NaP4N7 (C2/c, #15) was studied in r2SCAN, where its mean longitudinal optical phonon energy equals 99 meV.

Within r2SCAN, tantalum silicide (Ta2Si) (I4/mcm, #140) is found to have a free-carrier plasma frequency of 3.6 eV, a ⟨v_F²⟩^(1/2) of 0.41 ×10⁶ m/s, a spin-summed Fermi-level DOS of 0.47 per eV per atom, a total e–ph coupling constant of 0.40, an electron–phonon transport coupling constant λ_tr of 0.42 and a phonon energy at which the cumulative transport electron-phonon coupling reaches half its total of 15 meV.

Li2TeO4 (P4122, #91) (evaluated at temperature T = 600 K) was studied in r2SCAN, where its a-axis phonon thermal conductivity κ_ph equals 2.2 W m⁻¹ K⁻¹, its lattice thermal conductivity along the b axis equals 2.2 W m⁻¹ K⁻¹ and its κ_L along c equals 2.2 W m⁻¹ K⁻¹.

Within r2SCAN+rVV10, potassium gold selenide (KAuSe2) (P4/mbm, #127) (evaluated at temperature T = 300 K) is found to have a cutoff frequency for 50% of the phonon heat transport of 50 cm^-1 and a cutoff frequency for 90% of the phonon heat transport of 82 cm^-1.

Within HSE06, KNaNdTaO5 (P4/nmm) is found to have an ion-clamped dielectric constant of 3.11, an index of refraction of 1.76, a birefringence of 0.044, a below-bandgap Fresnel reflectance of 0.076 and an electronic polarisability of 13.4 Å³ per formula unit.

Within r2SCAN, La2Ir2Cu (Immm) is found to have a total e–ph coupling constant of 0.65, a proportion of the total e-ph coupling strength λ carried by the three lowest-lying branches of 52 %, a superconducting transition temperature of 1.6 K, an anisotropic superconducting transition temperature of 1.8 K, a Tc (McMillan) of 1.8 K and a Tc (Allen-Dynes) of 1.9 K.

Within HSE06, the inner-shell 3d5/2 electrons of In atoms in brownmillerite Sr2In2O5 is found to have a binding energy relative to the valence band maximum of 440.19 eV.

Within r2SCAN, PdB2O4 (I-42d, #122) (remark: signs depend on the cell's orientation) is found to have a r41 (electronic contribution) of 0.09 pm/V and a r63 (electronic contribution) of 0.08 pm/V.

Within r2SCAN, Sr2Al2SiO7 (P21) (remark: signs depend on the cell's orientation) is found to have a piezoelectric strain coefficient d34 of -0.7 pC/N and a piezoelectric strain coefficient d36 of 5.0 pC/N.

La4VOSe6 (P63mc, #186) (evaluated at temperature T = 300 K) was studied in r2SCAN, where its intragrain lattice thermal conductivity along a for a grain size of 100 nm equals 0.60 W m⁻¹ K⁻¹, its κ_L ∥ b (within one 100 nm grain) equals 0.60 W m⁻¹ K⁻¹ and its intragranular κ_lat along the c axis (grain size 100 nm) equals 0.84 W m⁻¹ K⁻¹.

inverse spinel Mg2SnO4 (Imma, #74) (evaluated at temperature T = 600 K) was studied in r2SCAN, where its cutoff frequency for 50% of the phonon heat transport equals 79 cm^-1 and its cutoff frequency for 90% of the phonon heat transport equals 250 cm^-1.

Within r2SCAN with spin–orbit coupling, conduction electrons in Tl2C2O4 (P21/c, #14) is found to have a S (300 K, doping 1e+18 cm⁻³) of -634 μV K⁻¹, a S (300 K, doping 1e+19 cm⁻³) of -437 μV K⁻¹, a S (300 K, doping 1e+20 cm⁻³) of -247 μV K⁻¹ and a S (300 K, doping 1e+21 cm⁻³) of -98 μV K⁻¹.